First-principles data

Q: What does LDA give for a sheet of ordered GeS₀.₂₅Se₀.₇₅ (space group Pmc2₁, #26) (1 layer)?
A: The formation energy from the elements is -0.1 eV per atom.

Task: estimate the MS2 result for W₂TaMo (space group Ama2, #40) (remark: doubtful: it includes the strain energy of another functional's geometry).
Answer: formation energy from the elements 0.1 eV per atom

Task: estimate the PBE+D3 result for 3R-ZnIn₂S₄.
Answer: formation energy from the elements -0.7 eV per atom

Q: What does PBEsol+D3(BJ) give for alpha-Al₂O₃ (space group R3̄c, #167) (remark: doubtful: it includes the strain energy of another functional's geometry)?
A: The formation energy from the elements is -3.2 eV per atom.
When Al2O3 (R-3c) is measured, the formation enthalpy is -399 kcal/mol (α, 298 K).